Computed values

CuGaO2 (space group Cmc2_1) (under biaxial strain of +1.5% in the (010) plane) was studied in rev-vdW-DF2 (remark: doubtful), where its D(E) averaged from about 0.2 eV below to about 0.2 eV above EF equals 0.178 states/eV per atom.